First-principles data

isolated slab with 6 metal-atom layers built from bulk P42/nmc Hf0.5Zr0.5O2 in the (001) orientation, Miller indices referred to a 3.6 × 3.6 × 5.2 Å cell, alternating Hf and Zr planes, 3 H2O adsorbed per 26 Å² cell on each surface by r2SCAN+rVV10 (remark: not checked against measurements; the film left that phase as it relaxed, and what it became depends on the search) -> mean cation–O bond length for 3-coordinate O at the surface 2.13 angstrom, ⟨q_Bader⟩ of surface O_3c -1.33 e, average bond length d_avg between surface OH and its 1 coordinating cation 2.13 angstrom, average Bader charge per surface OH with 1 cation neighbor -0.68 e, average metal–OH bond length of surface μ_2-OH 2.15 angstrom, average q_Bader of surface OH bound to 2 cations -0.67 e
HfO2(100) thin-film capacitor (tetragonal P42/nmc polymorph) with Ti-terminated TiN(111) electrodes at zero bias (short circuit), 8 cation planes thick, clamped to the polar phase's lattice, pseudocubic indices, fourfold axis in the plane along the polar phase's long axis, rock-salt TiN strained to fit the film, abrupt single-domain model, planes counted from an interface, mean of both sides by r2SCAN+rVV10 (remark: not checked against measurements) -> PDOS of cation plane 1 at the Fermi level 0.27 per eV per cation, PDOS of cation plane 2 at the Fermi level 0.032 per eV per cation, PDOS of cation plane 3 at the Fermi level 0.0025 per eV per cation, PDOS of cation plane 4 at the Fermi level 0.00038 per eV per cation
Ta2Si in I4/mcm, #140, Si randomly substituted for Ta, Ta-site fraction 9%, overall site fraction 6.2/100 by r2SCAN on PBEsol geometries -> DOS at E_F 0.50 states/(eV atom)
amorphous phase of InGaZnO4 (270 K/ps quench), Ga atom (bonded to 4 O; 3.75 Å from the defect) at an O vacancy (charge +2; the missing O was bonded to 3 In and 1 Ga; nearest metals In at 2.0 Å, In at 2.2 Å, Ga at 2.8 Å, In at 2.8 Å and In at 3.5 Å) by HSE06 on r2SCAN geometries (remark: such values missed their lab check; a learned potential made the glass; the structure isn't a minimum in HSE06; includes a lasting rearrangement of the glass) -> ⁷¹Ga quadrupole coupling constant (C_Q) -9.3 MHz
the reaction HCl* → Cl* + H* on Si-terminated TiSi(210) (axes b < c < a) by r2SCAN+rVV10//rev-vdW-DF2 (remark: not checked against measurements) -> reaction energy for separately adsorbed reactants and products -1.26 eV
F⁻-induced Si–Si bond scission in the silicon model cluster Si(SiH3)(OH)F–SiH3 in water, plus 3 explicit H2O, etchant conc. 1 M, proceeding associatively by LC-ωPBE-D3(BJ)/SMD//B3LYP-D4 (remark: this method missed its lab check) -> reactant-complex free energy at 25 °C, referenced to the free reactants 20.1 kJ mol⁻¹, ΔG of the first intermediate (adduct) vs. separated reactants at 25 °C 9.4 kJ mol⁻¹, ΔG(TS2, Si–Si cleavage) vs. separated reactants at 25 °C 67.4 kJ mol⁻¹, Gibbs free energy of the second intermediate (bond cleaved, new group on the central atom) relative to the separated reactants at 25 °C 53.8 kJ mol⁻¹, Gibbs free energy of TS3 (2 H transfers) relative to the separated reactants at 25 °C 61.3 kJ mol⁻¹, relative Gibbs energy of the post-reaction complex (25 °C, separated reactants as zero) -93.8 kJ mol⁻¹
a random bcc Mo0.75Ti0.25 alloy by r2SCAN meta-GGA -> unit cell parameter a 3.154 angstrom, ⟨r_Mo-Mo⟩, mean bond length 2.721 angstrom, ⟨r_Mo-Ti⟩, mean bond length 2.738 angstrom, ⟨r_Ti-Ti⟩, mean bond length 2.801 angstrom
amorphous In-Ga mixed oxide with a molar In-to-Ga ratio of 1:2, O atom (neighbours Ga at 1.87 Å (which has 3 O), Ga at 1.95 Å (5 O), In at 2.12 Å (5 O); 2.69 Å from the defect) at interstitial H (charge -1; as H on metal; nearest metals Ga at 1.5 Å, In at 3.0 Å, In at 3.0 Å, Ga at 3.1 Å and Ga at 3.2 Å) by LAK ΔSCF on r2SCAN geometries (remark: not checked against measurements; a learned potential made the glass; usually not the lowest form at this charge; without the cell's charged background, about 0.2 eV higher per unit of positive charge) -> XPS chemical shift ΔE_b of the O 1s level relative to its mean in the defect-free film -0.03 eV
amorphous Al2O3 with 7.2×10¹⁴ OH/cm², reaction O-H* + MoCl5 → O-MoCl4* + HCl at a full inhibitor layer of iodoethane (bound by EtI + H* → C2H5* + HI; 4.5 per nm²), less one molecule per cell,, 1.11 nm² periodic slab model by r2SCAN+rVV10 (remark: not checked against measurements; one patch of a glass that a learned potential made; the slab has a lower form) -> saddle-point energy relative to the isolated reactants -0.08 eV, barrier height measured from the adsorbed state 0.64 eV, shift of the transition-state energy by the inhibitor, inhibited less uninhibited surface, each at its best site 1.23 eV, reaction energy from the separated reactants to the adsorbed products -0.98 eV, reaction energy to the fully separated products, referenced to the separated reactants -0.74 eV
elementary step Ti(NH2)I2* → Ti(NH2)I* + I* at the N/Ti-terminated (100) surface of TiN by optB88-vdW//rev-vdW-DF2 (remark: this method puts whole depositions too far uphill) -> reaction energy for separately adsorbed reactants and products 0.54 eV
the aqueous equilibrium [Au(H2O)2]⁺ + I⁻ ⇌ [AuI(H2O)] + H2O by ωB97M-V/SMD//B3LYP-D4 with 12 explicit outer waters (remark: this method missed its lab check; the method's mean absolute error on like measurements is 1.8 log units) -> log K for binding at 25 °C 11.3, standard reaction free energy ΔG° at 25 °C -64.3 kJ mol⁻¹
gas-phase ion-pair formation e⁻ + Ir(hfac)(C2H4) → Ir(C2H4)⁺ + hfac⁻ + e⁻, hfac: hexafluoroacetylacetonato by r2SCAN-D4//ωB97X-D3(BJ) (remark: not checked against measurements) -> 0 K thermochemical threshold energy 7.67 eV